Computed values

We ran BEEF-vdW on a (10-10) film of CoPt2O6 (about 13 Å thick (on the ordered crystal's own axes)) and found that its calculated energy gap is 0.00 eV. When Cs2RbIn9 (space group I-4m2) is calculated with GGA-PBEsol, the mean atomic volume is 34.6 A^3/atom. When a (001)-oriented surface of Na3Ca2TaO6 (space group Fddd) (9.8 Å thick film) is calculated with HSEsol, the calculated energy gap is 3.91 eV. When a neutral Sn vacancy defect (Vac_Sn) in Sn2Se3 (space group R-3m) (Sn-rich environment, 35 atoms per supercell) is calculated with r2SCAN+D3(BJ), the defect formation energy is 1.09 eV. When a 2D sheet of V3CrSe8 (space group R-3m) (number of layers: 2) is calculated with r2SCAN+rVV10, the cleaving energy is 0.36 J m-2. When a Pt atom occupying a Fe lattice site (Pt_Fe) in FeIr7 (space group I4/mmm) (substituted fraction x = 1/4) is calculated with r²SCAN (remark: doubtful), the M_tot per cell is 4.55 Bohr magnetons. We ran rMS-RPBEl on a Ru atom occupying a Ge lattice site (Ru_Ge) in D019 Fe3Ge (space group P6_3/mmc) (substituted fraction x = 1/6) (remark: doubtful: it includes the strain energy of another functional's geometry) and found that its substitution energy is 2.17 eV. We ran r²SCAN on a W atom occupying a Zr lattice site (W_Zr) in ZrPt6Sn (space group P4/mmm) (substituted fraction x = 1/4) and found that its a-axis length is 4.014 Å, its lattice parameter c is 8.047 Å, its average distance from the dopant site to its 12 nearest neighbors is 2.773 Å and its volume change per atom is -0.607 %.